First-principles data

r2SCAN+rVV10 run on a-SiO2 slab with 4.1 surface OH per nm², reaction O-[C3H9Si]* + SiH(NMe2)3 → O-SiH(NMe2)2* + [C3H9Si]NMe2 (SiH(NMe2)3 = tris(dimethylamino)silane) at a full inhibitor layer of (dimethylamino)trimethylsilane (bound by SiMe3(NMe2) + H* → SiC3H9* + C2H7N; 2.8 per nm²), less one molecule per cell,, 1.45 nm² cell (remark: not checked against measurements; one patch of a glass that a learned potential made; the slab has a lower form) finished: energy of the transition state with respect to the separated reactants = 1.63 eV, activation energy from the adsorbed state = 2.33 eV, reaction energy to the adsorbed products, relative to the separated reactants = -0.31 eV, overall reaction energy, separated reactants to separated products = -0.01 eV
r2SCAN+rVV10 run on bare W(110) surface, reaction Mo(NtBu)2(NMe2)2 → Mo(NtBu)(NMe2)2* + NtBu* (Mo(NtBu)2(NMe2)2 = bis(tert-butylimido)bis(dimethylamido)molybdenum) at a full inhibitor layer of trimethoxy(propyl)silane (bound by Si(nPr)(OMe)3 → SiC5H13O2* + CH2O* + ½ H2; 2.0 per nm²), less one molecule per cell,, 1.48 nm² cell (remark: not checked against measurements; a higher saddle may lie on the way; the reference layer relaxed to a lower form) finished: energy of the transition state with respect to the separated reactants = -0.19 eV, activation energy from the adsorbed state = 1.76 eV, shift of the transition-state energy by the inhibitor, inhibited less uninhibited surface, each at its best site = 4.99 eV
RPBE//r2SCAN+rVV10 run on bare Ru(0001) surface, reaction Mo(PhEt)2 → C16H19Mo* + H* (by C-H scission; Mo(PhEt)2 = bis(ethylbenzene)molybdenum), 1.01 nm² cell (remark: r2SCAN+rVV10 missed its lab check on barriers; a structure isn't fully relaxed; crowded by its periodic images) finished: energy of the transition state with respect to the separated reactants = 0.78 eV
HSE06-D3(BJ)//r2SCAN+rVV10 run on amorphous Si3N4, surface groups: 4.3 NH2/nm² + 4.3 NH/nm², reaction Mo(CO)6 → Mo(CO)5* + CO at a full inhibitor layer of acetylacetone (enol) (bound by Hacac + NH2* → C5H7O2* + NH3; 3.4 per nm²), 1.16 nm² cell (remark: not checked against measurements; from a constrained structure, not a true saddle; its edge-sharing tetrahedra may be unusually reactive; one patch of a glass that a learned potential made; the slab has a lower form) finished: energy of the transition state with respect to the separated reactants = 5.82 eV, activation energy from the adsorbed state = 6.33 eV, shift of the transition-state energy by the inhibitor, inhibited less uninhibited surface, each at its best site = 5.34 eV
HSE06-D3(BJ)//r2SCAN+rVV10 run on amorphous Al2O3 with 7.2 OH per nm², reaction O-[C3H9Si]* + AlMe3 → O-AlMe2* + [C3H9Si]Me (AlMe3 = trimethylaluminium) at a full inhibitor layer of (dimethylamino)trimethylsilane (bound by SiMe3(NMe2) + H* → SiC3H9* + C2H7N; 2.7 per nm²), less one molecule per cell,, 1.11 nm² cell (remark: not checked against measurements; from a constrained structure, not a true saddle; one patch of a glass that a learned potential made; the slab has a lower form) finished: energy of the transition state with respect to the separated reactants = 0.23 eV, activation energy from the adsorbed state = 2.06 eV
optB88-vdW//r2SCAN+rVV10 run on a-HfO2 slab with 6.7 surface OH per nm², reaction O-[C4H12NSi]* + Hf(NMe2)4 → O-Hf(NMe2)3* + [C4H12NSi]NMe2 (Hf(NMe2)4 = tetrakis(dimethylamido)hafnium) at a full inhibitor layer of bis(dimethylamino)dimethylsilane (bound by SiMe2(NMe2)2 + H* → SiC4H12N* + C2H7N; 1.7 per nm²), 1.19 nm² cell (remark: not checked against measurements; a higher saddle may lie on the way; an unconfirmed saddle; one patch of a glass that a learned potential made; other bonds change too) finished: energy of the transition state with respect to the separated reactants = 0.59 eV, activation energy from the adsorbed state = 1.75 eV